{"formula": "ZrSi3Ge4", "sg": "Pmm2", "xc": "DFT-r2SCAN", "calculated band gap [eV]": 0.0}